Formula & Symmetry & System & Method & Remark & Isotropic HFCC of ²⁹Si [MHz] & b(²⁹Si) (A∥ = a + 2b) [MHz] \\
\hline
diamond cubic Si & Fd-3m & Sb on Si's site next to interstitial C, charge 0, spin 1/2, about Cs symmetry, nucleus: Si with 1 C at 1.77 Å, 2 Si at 2.31 Å and 1 Sb at 2.67 Å, 2.74 Å from the atom with the most spin & r2SCAN on HSE06 geometries & the isotropic part lacks core polarization & -28.8 & 0.37 \\